According to HSE06, the Au(Si)–B(Si) pair in c-Si (lowest-energy configuration for each charge state) (remark: the spin is unsure; the pair may not be bound; a charge isn't stable at this strain) has an ε(0/-1) − E_VBM at -2% (001) biaxial strain, lowest-energy orientation of 0.913 eV.